Calculated properties

At the HSE level, a substitutional nitrogen impurity (N_O) in an amorphous oxide of Ga and Zn in the atomic ratio 5:1 (O site, originally CN = 3 with r(O–Ga) = 1.82, 1.84, 1.95 Å, E_C − E_F = 0, w.r.t. ½N2 and ½O2) (remark: a learned potential made the glass; not checked against measurements, and a related check on crystals missed; one site in one model; may include the glass's own relaxation; includes a lasting rearrangement of the glass) shows a defect formation energy, q = +1 of 4.93 eV.
According to LAK on r²SCAN geometries, a Zn atom (neighbours O at 1.94, 1.97 and 1.98 Å; H at 1.62 Å; nearest metal Ga at 2.91 Å; 1.62 Å from the defect) at interstitial H (charge -1; as H on metal; nearest metals Zn at 1.6 Å, Ga at 1.7 Å, Zn at 3.0 Å, Zn at 3.2 Å and Ga at 3.3 Å) in amorphous InGaZnO4 (a-InGaZnO4) (remark: such values missed their lab check; a learned potential made the glass; usually not the lowest form at this charge) has a C_Q(⁶⁷Zn) of -13.5 MHz and an EFG tensor asymmetry of 0.82.